Computed values

crystal; space group; system; method; remark; result; experiment
trigonal Bi2GaIr2; P-3m1; -; r2SCAN; -; net magnetic moment μ 0.00 μB per atom; -
orthorhombic AsCuSe2; Pnma; -; r²SCAN+rVV10; -; formation energy from the elements -0.14 eV atom⁻¹; AsCuSe2 (phase not stated): formation enthalpy = -73.8 kJ/mol, or -0.191 eV/atom (298 K, EMF)
hexagonal Ga3IrSc3Si2; P-62m; -; r2SCAN; -; volume per atom 16.9 Å3/atom; -
(10-12) hexagonal Cu2SnTh surface; P6_3/mmc; -; r2SCAN; on (10−12), nearest to Cu and Th; r2SCAN energy of CH4 fragments coadsorbed on neighboring sites -0.48 eV; -
orthorhombic LiMgPd; Amm2; spin-paired calculation; r2SCAN; -; "ρ 4.80 g/cm^3; E_coh per atom 2.94 eV atom⁻¹; DOS(EF) 0.296 per eV per atom"; -
Br–Si3–H with 1.6×10¹³ excess electrons per cm² under a strain of +1.5%; -; -; VASP (PBE, rigid bands); -; "Stark contribution to the band-gap shift 36 meV; gate-stack CET 1.47 nm"; -
trigonal Cu2Pt3Zn; P-3m1; -; r2SCAN; -; formation energy from the elements -0.33 eV atom⁻¹; -
MgZr4C3N2; P3m1; -; r2SCAN; -; "ρ 5.79 g/cm^3; E_compound − E_competing phases 84 meV per atom; E_coh per atom 6.86 eV atom⁻¹; DOS(EF) 0.10 per eV per atom"; -